DFT results

| formula | symmetry | method | result |
|---|---|---|---|
| ScPdGe | P-62m | r²SCAN | avg. imaginary dielectric constant from band-to-band transitions (800–2500 nm) 19.9; spectrally averaged (700–1350 nm) volume-normalised absorption of a small nanosphere in water 7.3 μm² per μm³; spectrally averaged (400–700 nm) volume-normalised absorption of a small nanosphere in water 15.1 μm² per μm³ |
| Bi3 In3 Tb10 | P-62m, No. 189 | r²SCAN | avg. imaginary dielectric constant from band-to-band transitions (800–2500 nm) 24.5; spectrally averaged (700–1350 nm) volume-normalised absorption of a small nanosphere in water 5.4 μm² per μm³; spectrally averaged (400–700 nm) volume-normalised absorption of a small nanosphere in water 17.0 μm² per μm³ |
| FeB-type TiSi | Pnma, No. 62 | r²SCAN | avg. imaginary dielectric constant from band-to-band transitions (800–2500 nm) 39.9; spectrally averaged (700–1350 nm) volume-normalised absorption of a small nanosphere in water 5.2 μm² per μm³; spectrally averaged (400–700 nm) volume-normalised absorption of a small nanosphere in water 15.4 μm² per μm³ |
| monoclinic Pt3Si | - | r²SCAN | avg. imaginary dielectric constant from band-to-band transitions (800–2500 nm) 38.6; spectrally averaged (700–1350 nm) volume-normalised absorption of a small nanosphere in water 4.0 μm² per μm³; spectrally averaged (400–700 nm) volume-normalised absorption of a small nanosphere in water 12.6 μm² per μm³ |
| Fe7 Ni1 | Im-3m, No. 229 | r²SCAN | avg. imaginary dielectric constant from band-to-band transitions (800–2500 nm) 31.2; spectrally averaged (700–1350 nm) volume-normalised absorption of a small nanosphere in water 5.3 μm² per μm³; spectrally averaged (400–700 nm) volume-normalised absorption of a small nanosphere in water 15.4 μm² per μm³ |
| N4 Nb3 Zr1 | Pm-3m, No. 221 | r²SCAN | avg. imaginary dielectric constant from band-to-band transitions (800–2500 nm) 18.0; spectrally averaged (700–1350 nm) volume-normalised absorption of a small nanosphere in water 0.74 μm² per μm³; spectrally averaged (400–700 nm) volume-normalised absorption of a small nanosphere in water 30.5 μm² per μm³ |
| Ni1 Sc3 Si3 | C2/m, No. 12 | r²SCAN | avg. imaginary dielectric constant from band-to-band transitions (800–2500 nm) 31.7; spectrally averaged (700–1350 nm) volume-normalised absorption of a small nanosphere in water 7.1 μm² per μm³; spectrally averaged (400–700 nm) volume-normalised absorption of a small nanosphere in water 14.6 μm² per μm³ |
| Al1 Sc3 | P63/mmc, No. 194 | r²SCAN | avg. imaginary dielectric constant from band-to-band transitions (800–2500 nm) 29.1; spectrally averaged (700–1350 nm) volume-normalised absorption of a small nanosphere in water 5.4 μm² per μm³; spectrally averaged (400–700 nm) volume-normalised absorption of a small nanosphere in water 19.4 μm² per μm³ |
| N2 Ta1 Zr3 | R-3m, No. 166 | r²SCAN | avg. imaginary dielectric constant from band-to-band transitions (800–2500 nm) 45.1; spectrally averaged (700–1350 nm) volume-normalised absorption of a small nanosphere in water 5.4 μm² per μm³; spectrally averaged (400–700 nm) volume-normalised absorption of a small nanosphere in water 20.7 μm² per μm³ |
| As2 Se1 | P-3m1, No. 164 | r2SCAN+D4 | avg. imaginary dielectric constant from band-to-band transitions (800–2500 nm) 14.5 |
| B2 Fe5 Si1 | I4/mcm, No. 140 | r²SCAN | avg. imaginary dielectric constant from band-to-band transitions (800–2500 nm) 37.5; spectrally averaged (700–1350 nm) volume-normalised absorption of a small nanosphere in water 5.6 μm² per μm³; spectrally averaged (400–700 nm) volume-normalised absorption of a small nanosphere in water 16.9 μm² per μm³ |
| Co2 Ge3 Sc3 | Cmcm, No. 63 | r²SCAN | avg. imaginary dielectric constant from band-to-band transitions (800–2500 nm) 28.6; spectrally averaged (700–1350 nm) volume-normalised absorption of a small nanosphere in water 4.7 μm² per μm³; spectrally averaged (400–700 nm) volume-normalised absorption of a small nanosphere in water 14.3 μm² per μm³ |